Calculated properties

La₄SnP₂ (Cmcm) was studied in r2SCAN+rVV10, where its EFG asymmetry (P) equals 0.10.